{"formula": "rutile SnO2", "sg": "P42/mnm", "case": "Au_Sn, total spin moment of 0 μB in the +1 charge state and 1 μB in the 0 charge state", "xc": "DD-r²SCAN", "remark": "such values missed their lab check", "vertical emission energy for radiative electron capture at charge state +1 [eV]": 0.46, "E_opt (vertical), electron photoionization to the conduction band from charge 0 [eV]": 2.90, "vertical transition energy for radiative hole capture, initial charge state 0 [eV]": 1.09, "vertical optical transition energy for hole ionization at q = +1 [eV]": 3.53}
{"formula": "cubic MgO", "sg": "Fm-3m", "case": "Ti_Mg, total spin moment of 1 μB in the +1 charge state and 2 μB in the 0 charge state", "xc": "DD-r²SCAN", "remark": "such values missed their lab check", "vertical emission energy for radiative electron capture at charge state +1 [eV]": 1.33, "E_opt (vertical), electron photoionization to the conduction band from charge 0 [eV]": 4.11, "vertical transition energy for radiative hole capture, initial charge state 0 [eV]": 4.51, "vertical optical transition energy for hole ionization at q = +1 [eV]": 7.29}
{"formula": "wurtzite GaN", "case": "Li_Ga–Mg_Ga complex, total spin moment of 2 μB in the -1 charge state and 1 μB in the -2 charge state", "xc": "r²SCAN", "remark": "the pair isn't bound at some charges; such energies were too low in their lab check", "vertical emission energy for radiative electron capture at charge state -1 [eV]": 1.54, "E_opt (vertical), electron photoionization to the conduction band from charge -2 [eV]": 1.99, "vertical transition energy for radiative hole capture, initial charge state -2 [eV]": 0.37, "vertical optical transition energy for hole ionization at q = -1 [eV]": 0.82}
{"formula": "cubic Y2O3", "sg": "Ia-3", "case": "Sb on Y's site, on the Y site with 6 O neighbours at a mean 2.28 Å, net spin 1 μB at charge -1 and 0 μB at charge -2", "xc": "HSE06", "remark": "one charge is never the lowest (negative U); such energies were too low in their lab check", "vertical emission energy for radiative electron capture at charge state -1 [eV]": 0.27, "E_opt (vertical), electron photoionization to the conduction band from charge -2 [eV]": 2.52}
{"formula": "monoclinic InGaZnO4", "sg": "P2/m", "case": "F_O–Li_Zn complex, ordered cations, at the O site with nearest neighbours 3 In + 1 Zn (d_avg = 2.12 Å), spin moment 2 μB in the +2 charge state and 1 μB in the +1 charge state", "xc": "HISS", "remark": "such values missed their lab check", "vertical emission energy for radiative electron capture at charge state +2 [eV]": 2.18, "vertical optical transition energy for hole ionization at q = +2 [eV]": 1.86}
{"formula": "4H-SiC", "sg": "P63mc", "case": "C_Si–V_Si complex, Si_h–Si_k site pair, M(q = -2) = 2 μ_B, M(q = -3) = 1 μ_B", "xc": "HISS", "remark": "the spin is unsure; such values missed their lab check", "vertical emission energy for radiative electron capture at charge state -2 [eV]": 0.11, "E_opt (vertical), electron photoionization to the conduction band from charge -3 [eV]": 0.98, "vertical transition energy for radiative hole capture, initial charge state -3 [eV]": 2.70, "vertical optical transition energy for hole ionization at q = -2 [eV]": 3.57}
{"formula": "anatase (TiO2)", "case": "Fe_Ti, total spin moment of 3 μB in the +1 charge state and 4 μB in the 0 charge state", "xc": "DD-r²SCAN", "remark": "the same atoms are lower as another defect; the host also self-traps holes; such values missed their lab check", "vertical transition energy for radiative hole capture, initial charge state 0 [eV]": 0.16, "vertical optical transition energy for hole ionization at q = +1 [eV]": 2.15}
{"formula": "m-HfO2", "case": "Ta_Hf–H_i complex, M_tot = 1 μ_B at q = +1, M_tot = 0 μ_B at q = 0, metastable state at q = +1", "xc": "DD-r²SCAN", "remark": "one charge is never the lowest (negative U); a lower electronic state was found; the host also self-traps holes; such values missed their lab check", "vertical transition energy for radiative hole capture, initial charge state 0 [eV]": 1.13}
{"formula": "monoclinic ZrO2", "case": "Mn_Zr, total spin moment of 1 μB in the +2 charge state and 2 μB in the +1 charge state", "xc": "HSE06", "remark": "the spin is unsure; may be a broken-symmetry spin state; such energies were too low in their lab check", "vertical emission energy for radiative electron capture at charge state +2 [eV]": 3.86}
{"formula": "alpha-Al2O3", "case": "Nb_Al, total spin moment of 0 μB in the +2 charge state and 1 μB in the +1 charge state", "xc": "HSE06", "remark": "such energies were too low in their lab check", "vertical emission energy for radiative electron capture at charge state +2 [eV]": 3.30, "E_opt (vertical), electron photoionization to the conduction band from charge +1 [eV]": 5.75, "vertical transition energy for radiative hole capture, initial charge state +1 [eV]": 2.36, "vertical optical transition energy for hole ionization at q = +2 [eV]": 4.82}
{"formula": "diamond cubic Si", "case": "Al_Si–C_i complex, M_tot = 0 μ_B at q = +1, M_tot = 1 μ_B at q = 0, metastable state at q = 0", "xc": "DD-r²SCAN", "remark": "it has rearranged away from the named sites; the same atoms are lower as another defect; such values missed their lab check", "vertical emission energy for radiative electron capture at charge state +1 [eV]": 0.61, "E_opt (vertical), electron photoionization to the conduction band from charge 0 [eV]": 0.70, "vertical transition energy for radiative hole capture, initial charge state 0 [eV]": 0.44, "vertical optical transition energy for hole ionization at q = +1 [eV]": 0.54}
{"formula": "beta-Si3N4", "sg": "P63/m", "case": "Tc_Si, total spin moment of 1 μB in the 0 charge state and 0 μB in the -1 charge state", "xc": "HSE06", "remark": "such energies were too low in their lab check", "vertical emission energy for radiative electron capture at charge state 0 [eV]": 1.99, "E_opt (vertical), electron photoionization to the conduction band from charge -1 [eV]": 3.33, "vertical transition energy for radiative hole capture, initial charge state -1 [eV]": 2.44, "vertical optical transition energy for hole ionization at q = 0 [eV]": 3.78}
{"formula": "rhombohedral perovskite LaAlO3", "case": "substitutional Bi impurity at the Al site, M_tot = 1 μ_B at q = +1, M_tot = 0 μ_B at q = 0", "xc": "r²SCAN", "remark": "one charge is never the lowest (negative U); such energies were too low in their lab check", "vertical emission energy for radiative electron capture at charge state +1 [eV]": 1.11, "E_opt (vertical), electron photoionization to the conduction band from charge 0 [eV]": 3.36, "vertical transition energy for radiative hole capture, initial charge state 0 [eV]": 1.03, "vertical optical transition energy for hole ionization at q = +1 [eV]": 3.28}
{"formula": "HfSiO4", "sg": "I41/amd", "case": "Sb on Hf's site, net spin 1 μB at charge 0 and 0 μB at charge -1", "xc": "r²SCAN", "remark": "one charge is never the lowest (negative U); such energies were too low in their lab check", "vertical emission energy for radiative electron capture at charge state 0 [eV]": 2.40, "E_opt (vertical), electron photoionization to the conduction band from charge -1 [eV]": 4.58, "vertical transition energy for radiative hole capture, initial charge state -1 [eV]": 1.42, "vertical optical transition energy for hole ionization at q = 0 [eV]": 3.60}
{"formula": "zinc-blende GaP", "case": "Mn_Ga, total spin moment of 4 μB in the 0 charge state and 5 μB in the -1 charge state", "xc": "HISS", "remark": "such values missed their lab check", "vertical emission energy for radiative electron capture at charge state 0 [eV]": 2.16, "vertical optical transition energy for hole ionization at q = 0 [eV]": 0.38}
{"formula": "alpha-quartz SiO2", "sg": "P3221", "case": "P_Si–Sn_Si complex, M_tot = 1 μ_B at q = 0, M_tot = 0 μ_B at q = -1, metastable state at q = -1", "xc": "DD-r²SCAN", "remark": "such values missed their lab check", "vertical emission energy for radiative electron capture at charge state 0 [eV]": 1.76, "E_opt (vertical), electron photoionization to the conduction band from charge -1 [eV]": 5.08, "vertical transition energy for radiative hole capture, initial charge state -1 [eV]": 5.50, "vertical optical transition energy for hole ionization at q = 0 [eV]": 8.82}
{"formula": "monoclinic Ga2O3", "case": "Re_Ga, gallium site having 4 oxygen neighbours, mean distance 1.84 Å, excess of spin-up over spin-down worth 0 μB at charge +4 and 1 μB at charge +3, charge +3 relaxed to a metastable form", "xc": "DD-r²SCAN", "remark": "the host also self-traps holes; such values missed their lab check", "vertical transition energy for radiative hole capture, initial charge state +3 [eV]": 0.13, "vertical optical transition energy for hole ionization at q = +4 [eV]": 3.20}
{"formula": "tetragonal SrTiO3", "case": "Cu_Ti, total spin moment of 0 μB in the +1 charge state and 1 μB in the 0 charge state", "xc": "r²SCAN", "remark": "depends on the cell's size; may include a distortion of the host itself; such energies were too low in their lab check", "vertical emission energy for radiative electron capture at charge state +1 [eV]": 0.69, "vertical optical transition energy for hole ionization at q = +1 [eV]": 1.61}
{"formula": "zinc-blende InP", "case": "Pd_In, total spin moment of 2 μB in the -1 charge state and 1 μB in the -2 charge state", "xc": "HISS", "remark": "the spin is unsure; such values missed their lab check", "vertical emission energy for radiative electron capture at charge state -1 [eV]": 0.15, "E_opt (vertical), electron photoionization to the conduction band from charge -2 [eV]": 0.50, "vertical transition energy for radiative hole capture, initial charge state -2 [eV]": 1.23, "vertical optical transition energy for hole ionization at q = -1 [eV]": 1.58}
{"formula": "cubic In2O3", "case": "Mg_In–V_In complex, on In bonded to 6 O at 2.18 Å on average and In bonded to 6 O at 2.19 Å on average, magnetization 0 μB per cell at charge -2 and 1 μB per cell at charge -3, not the lowest-energy form at charge -2", "xc": "r²SCAN", "remark": "one charge is never the lowest (negative U); a lower electronic state was found; the pair isn't bound at some charges; the host also self-traps holes; such energies were too low in their lab check", "vertical transition energy for radiative hole capture, initial charge state -3 [eV]": 0.15}
{"formula": "hexagonal La2O3", "sg": "P-3m1", "case": "Cr on La's site, net spin 3 μB at charge 0 and 4 μB at charge -1", "xc": "HISS", "remark": "such values missed their lab check", "vertical emission energy for radiative electron capture at charge state 0 [eV]": 0.50, "E_opt (vertical), electron photoionization to the conduction band from charge -1 [eV]": 4.40}
{"formula": "rutile GeO2", "sg": "P42/mnm", "case": "N on O's site, net spin 1 μB at charge +4 and 0 μB at charge +3, in a metastable form at charge +3", "xc": "r²SCAN", "remark": "it has rearranged away from the named sites; the same atoms are lower as another defect; one charge is never the lowest (negative U); one charge would lose its carrier to a band; such energies were too low in their lab check", "vertical emission energy for radiative electron capture at charge state +4 [eV]": 1.13, "vertical optical transition energy for hole ionization at q = +4 [eV]": 1.37}
{"formula": "wurtzite AlN", "sg": "P63mc", "case": "As on N's site, net spin 2 μB at charge +2 and 1 μB at charge +1", "xc": "DD-r²SCAN", "remark": "the spin is unsure; such values missed their lab check", "vertical emission energy for radiative electron capture at charge state +2 [eV]": 4.88, "E_opt (vertical), electron photoionization to the conduction band from charge +1 [eV]": 6.29, "vertical transition energy for radiative hole capture, initial charge state +1 [eV]": 0.36, "vertical optical transition energy for hole ionization at q = +2 [eV]": 1.77}
{"formula": "c-BAs", "case": "As_B, total spin moment of 1 μB in the +1 charge state and 0 μB in the 0 charge state", "xc": "r²SCAN", "remark": "such energies were too low in their lab check", "vertical emission energy for radiative electron capture at charge state +1 [eV]": 0.40, "E_opt (vertical), electron photoionization to the conduction band from charge 0 [eV]": 0.50, "vertical transition energy for radiative hole capture, initial charge state 0 [eV]": 0.88, "vertical optical transition energy for hole ionization at q = +1 [eV]": 0.98}